Simulation summary

[r²SCAN+rVV10] SiO₂(101) surface (α-cristobalite) bearing 4.9 OH/nm² as single silanols, reaction O-SbCl2* + H2O → O-SbCl(OH)* + HCl (co-reactant's ligand exchange; following O-H* + SbCl3 → O-SbCl2* + HCl; the grafted Sb is bonded to one O of the surface), 1.63 nm² supercell: ZPE correction to the adsorption energy of the unreacted adsorbed state = 0.11 eV, ZPE contribution to the overall reaction energy, with reactants and products both at infinite separation = -0.05 eV